Calculations on a tin atom occupying an arsenic lattice site in luzonite-type Ga3AlAs4 (an ordered alloy) with r2SCAN with HSE06 band edges (remark: unreliable, as a larger cell changes the relaxation energy greatly; this method missed its lab check on levels) yield a relaxation energy for electron capture in charge state 0 of 0.21 eV and an average vibrational quantum for electron capture by a centre of charge 0 of 32 meV.

With HSE06 hybrid DFT, we obtain for a rhenium atom occupying an aluminum lattice site in wurtzite aluminium nitride (net spin 0 μB at charge +4 and 1 μB at charge +3) (remark: an unsure charge correction; such values missed their lab check) a lattice relaxation energy in charge state +4, starting from the relaxed structure of charge state +3 of 0.74 eV, a dimensionless Huang–Rhys coupling constant S for the defect relaxing in charge state +4 from its charge +3 geometry of 11, an effective vibrational energy ħΩ of the charge +4 state along the +4/+3 configuration coordinate of 56 meV, a lattice relaxation energy in charge state +3, starting from the relaxed structure of charge state +4 of 0.76 eV, a dimensionless Huang–Rhys coupling constant S for the defect relaxing in charge state +3 from its charge +4 geometry of 12 and an effective vibrational energy ħΩ of the charge +3 state along the +4/+3 configuration coordinate of 57 meV.

Calculations on a sodium atom occupying a gallium lattice site in monoclinic gallium sesquioxide (on the Ga site with 6 O neighbours at a mean 2.00 Å, net spin 2 μB at charge +2 and 1 μB at charge +1) with r2SCAN meta-GGA (remark: one charge would lose its carrier to a band; from an extrapolated curve; such values missed their lab check) yield a lattice relaxation energy in charge state +2, starting from the relaxed structure of charge state +1 of 0.50 eV and a dimensionless Huang–Rhys coupling constant S for the defect relaxing in charge state +2 from its charge +1 geometry of 12.

Calculations on the nitrogen interstitial complexed with a titanium atom occupying a hafnium lattice site in m-hafnium(IV) oxide (net spin 0 μB at charge +1 and 1 μB at charge 0, in a metastable form at charge 0) with HSE06 hybrid DFT (remark: one charge is never the lowest (negative U); such values missed their lab check) yield a lattice relaxation energy in charge state +1, starting from the relaxed structure of charge state 0 of 0.95 eV, a dimensionless Huang–Rhys coupling constant S for the defect relaxing in charge state +1 from its charge 0 geometry of 18, an effective vibrational energy ħΩ of the charge +1 state along the +1/0 configuration coordinate of 46 meV, a lattice relaxation energy in charge state 0, starting from the relaxed structure of charge state +1 of 0.96 eV, a dimensionless Huang–Rhys coupling constant S for the defect relaxing in charge state 0 from its charge +1 geometry of 19 and an effective vibrational energy ħΩ of the charge 0 state along the +1/0 configuration coordinate of 44 meV.

With r2SCAN meta-GGA, we obtain for Al on Si's site next to a vacancy of C in 4H-SiC [P63mc] (on the hexagonal site of C and the quasi-cubic site of Si, net spin 1 μB at charge 0 and 0 μB at charge -1) (remark: the spin is unsure; such values missed their lab check) a lattice relaxation energy in charge state 0, starting from the relaxed structure of charge state -1 of 0.55 eV, a dimensionless Huang–Rhys coupling constant S for the defect relaxing in charge state 0 from its charge -1 geometry of 13, an effective vibrational energy ħΩ of the charge 0 state along the 0/-1 configuration coordinate of 37 meV, a lattice relaxation energy in charge state -1, starting from the relaxed structure of charge state 0 of 0.44 eV, a dimensionless Huang–Rhys coupling constant S for the defect relaxing in charge state -1 from its charge 0 geometry of 10 and an effective vibrational energy ħΩ of the charge -1 state along the 0/-1 configuration coordinate of 37 meV.

With r2SCAN meta-GGA, we obtain for a mercury atom occupying an aluminum lattice site in sapphire (aluminum(III) oxide) (net spin 1 μB at charge -2 and 0 μB at charge -3) (remark: such values missed their lab check) a lattice relaxation energy in charge state -2, starting from the relaxed structure of charge state -3 of 1.37 eV, a dimensionless Huang–Rhys coupling constant S for the defect relaxing in charge state -2 from its charge -3 geometry of 29, an effective vibrational energy ħΩ of the charge -2 state along the -2/-3 configuration coordinate of 38 meV, a lattice relaxation energy in charge state -3, starting from the relaxed structure of charge state -2 of 1.20 eV, a dimensionless Huang–Rhys coupling constant S for the defect relaxing in charge state -3 from its charge -2 geometry of 26 and an effective vibrational energy ħΩ of the charge -3 state along the -2/-3 configuration coordinate of 36 meV.

Calculations on a vacancy on the zinc sublattice complexed with a nitrogen atom occupying an oxygen lattice site in wurtzite zinc monoxide [P6_3mc, hexagonal] (net spin 0 μB at charge +3 and 1 μB at charge +2, in a metastable form at charge +2) with HSE06 hybrid DFT (remark: it has rearranged away from the named sites; the same atoms are lower as another defect; one charge is never the lowest (negative U); from an extrapolated curve; such values missed their lab check) yield a lattice relaxation energy in charge state +2, starting from the relaxed structure of charge state +3 of 1.44 eV and a dimensionless Huang–Rhys coupling constant S for the defect relaxing in charge state +2 from its charge +3 geometry of 44.

Calculations on P on N's site next to a vacancy of N in wurtzite GaN [P63mc] (net spin 0 μB at charge +3 and 1 μB at charge +2) with DD-r2SCAN (remark: one charge is never the lowest (negative U); such values missed their lab check) yield a lattice relaxation energy in charge state +3, starting from the relaxed structure of charge state +2 of 0.84 eV, a dimensionless Huang–Rhys coupling constant S for the defect relaxing in charge state +3 from its charge +2 geometry of 39, an effective vibrational energy ħΩ of the charge +3 state along the +3/+2 configuration coordinate of 19 meV, a lattice relaxation energy in charge state +2, starting from the relaxed structure of charge state +3 of 0.93 eV, a dimensionless Huang–Rhys coupling constant S for the defect relaxing in charge state +2 from its charge +3 geometry of 39 and an effective vibrational energy ħΩ of the charge +2 state along the +3/+2 configuration coordinate of 21 meV.

With HISS, we obtain for a carbon atom occupying a lanthanum lattice site in A-lanthanum sesquioxide (net spin 2 μB at charge -3 and 1 μB at charge -4) (remark: the same atoms are lower as another defect; such values missed their lab check) a lattice relaxation energy in charge state -3, starting from the relaxed structure of charge state -4 of 1.11 eV, a dimensionless Huang–Rhys coupling constant S for the defect relaxing in charge state -3 from its charge -4 geometry of 39, an effective vibrational energy ħΩ of the charge -3 state along the -3/-4 configuration coordinate of 24 meV, a lattice relaxation energy in charge state -4, starting from the relaxed structure of charge state -3 of 1.08 eV, a dimensionless Huang–Rhys coupling constant S for the defect relaxing in charge state -4 from its charge -3 geometry of 34 and an effective vibrational energy ħΩ of the charge -4 state along the -3/-4 configuration coordinate of 26 meV.

Calculations on the hydrogen interstitial complexed with an aluminum atom occupying a silicon lattice site in α-quartz silicon(IV) oxide (net spin 1 μB at charge -1 and 0 μB at charge -2) with r2SCAN meta-GGA (remark: one charge is never the lowest (negative U); the pair isn't bound at some charges; such values missed their lab check) yield a lattice relaxation energy in charge state -1, starting from the relaxed structure of charge state -2 of 2.34 eV and a lattice relaxation energy in charge state -2, starting from the relaxed structure of charge state -1 of 2.48 eV.

With r2SCAN meta-GGA, we obtain for the hydrogen interstitial complexed with a magnesium atom occupying a silicon lattice site in beta-trisilicon tetranitride [P6_3/m, hexagonal] (net spin 1 μB at charge 0 and 0 μB at charge -1, in a metastable form at charge 0) (remark: depends on the cell's size; such values missed their lab check) a lattice relaxation energy in charge state 0, starting from the relaxed structure of charge state -1 of 0.24 eV, a dimensionless Huang–Rhys coupling constant S for the defect relaxing in charge state 0 from its charge -1 geometry of 2.2, an effective vibrational energy ħΩ of the charge 0 state along the 0/-1 configuration coordinate of 54 meV, a lattice relaxation energy in charge state -1, starting from the relaxed structure of charge state 0 of 0.26 eV, a dimensionless Huang–Rhys coupling constant S for the defect relaxing in charge state -1 from its charge 0 geometry of 2.3 and an effective vibrational energy ħΩ of the charge -1 state along the 0/-1 configuration coordinate of 67 meV.

With DD-r2SCAN, we obtain for substitutional nitrogen complexed with substitutional germanium in diamond cubic elemental silicon [Fd-3m, cubic] (net spin 0 μB at charge +1 and 1 μB at charge 0) (remark: such values missed their lab check) a lattice relaxation energy in charge state +1, starting from the relaxed structure of charge state 0 of 0.22 eV, a dimensionless Huang–Rhys coupling constant S for the defect relaxing in charge state +1 from its charge 0 geometry of 15, an effective vibrational energy ħΩ of the charge +1 state along the +1/0 configuration coordinate of 15 meV, a lattice relaxation energy in charge state 0, starting from the relaxed structure of charge state +1 of 0.45 eV, a dimensionless Huang–Rhys coupling constant S for the defect relaxing in charge state 0 from its charge +1 geometry of 24 and an effective vibrational energy ħΩ of the charge 0 state along the +1/0 configuration coordinate of 19 meV.